First-principles data

## tetragonal La2ZnAl7 [No. 115]
r2SCAN results
resistivity times mean free path along worst axis: 17.2 ×10⁻¹⁶ Ω m²

## DyNi2Ge2 [I4/mmm]
r2SCAN results
resistivity times mean free path along worst axis: 12.5 ×10⁻¹⁶ Ω m²

## CaCuAg [P21/c]
r2SCAN results
resistivity times mean free path along worst axis: 20.2 ×10⁻¹⁶ Ω m²

## tetragonal MgAgGa [No. 107]
r2SCAN results
resistivity times mean free path along worst axis: 40.1 ×10⁻¹⁶ Ω m²

## monoclinic Mg2Zn2Al3 [No. 12]
r2SCAN results
resistivity times mean free path along worst axis: 14.9 ×10⁻¹⁶ Ω m²

## rhombohedral SrCa2Pd6PtB2 [No. 166]
r2SCAN results
resistivity times mean free path along worst axis: 41.0 ×10⁻¹⁶ Ω m²

## orthorhombic HfBi [No. 63]
r2SCAN results
resistivity times mean free path along worst axis: 43.1 ×10⁻¹⁶ Ω m²

## orthorhombic Pd5Pt6Cu [No. 71]
r2SCAN results
resistivity times mean free path along worst axis: 8.06 ×10⁻¹⁶ Ω m²

## trigonal Sc3Co8In [No. 156]
r2SCAN results
resistivity times mean free path along worst axis: 16.3 ×10⁻¹⁶ Ω m²
spin polarisation of current: 28 %

## monoclinic Zr4Co3Si [No. 6]
r2SCAN results
resistivity times mean free path along worst axis: 30.9 ×10⁻¹⁶ Ω m²
spin polarisation of current: 2 %

## orthorhombic BaMgIn [No. 62]
r2SCAN results
resistivity times mean free path along worst axis: 27.9 ×10⁻¹⁶ Ω m²

## orthorhombic La3CuZn2 [No. 65]
r2SCAN results
resistivity times mean free path along worst axis: 17.0 ×10⁻¹⁶ Ω m²

## tetragonal YCoRh2C [No. 123]
r2SCAN results
resistivity times mean free path along worst axis: 46.5 ×10⁻¹⁶ Ω m²

## La2Ir4ZnP3 [P-4m2]
r2SCAN results
resistivity times mean free path along worst axis: 53.2 ×10⁻¹⁶ Ω m²

## hexagonal ordered Ba0.5Sr0.5Ni2Ge [No. 187]
r2SCAN results
resistivity times mean free path along worst axis: 325 ×10⁻¹⁶ Ω m²

## CaAu2Al3 [C2/m]
r2SCAN results
resistivity times mean free path along worst axis: 27.0 ×10⁻¹⁶ Ω m²

## Zr4RhGe [I422]
r2SCAN results
resistivity times mean free path along worst axis: 36.4 ×10⁻¹⁶ Ω m²

## hexagonal TiVInC [No. 187]
r2SCAN results
resistivity times mean free path along worst axis: 57.0 ×10⁻¹⁶ Ω m²

## tetragonal EuPdCuP2 [No. 119]
r2SCAN results
resistivity times mean free path along worst axis: 19.5 ×10⁻¹⁶ Ω m²
spin polarisation of current: -25 %

## Ti3VN4 [Cmmm]
r2SCAN results
resistivity times mean free path along worst axis: 18.3 ×10⁻¹⁶ Ω m²

## MgPd9Bi2 [P4/mmm]
r2SCAN results
resistivity times mean free path along worst axis: 46.2 ×10⁻¹⁶ Ω m²

## orthorhombic MgBi2 [No. 63]
r²SCAN+rVV10 results
resistivity times mean free path along worst axis: 19.0 ×10⁻¹⁶ Ω m²

## tetragonal TaNbWMn [No. 99]
r2SCAN results
resistivity times mean free path along worst axis: 9.95 ×10⁻¹⁶ Ω m²

## tetragonal ZrMn2Al5 [No. 139]
r2SCAN results
resistivity times mean free path along worst axis: 43.8 ×10⁻¹⁶ Ω m²
spin polarisation of current: -18 %